Computed values

Cu2ZnSiSe2S2 [C2], at 300 K; DFT-r2SCAN; intragrain lattice thermal conductivity along a for a grain size of 100 nm 2.3 W/m-K; b-axis κ_ph within one 100 nm crystallite 2.4 W/m-K; phonon thermal conductivity in the c direction inside one 100 nm grain 2.5 W/m-K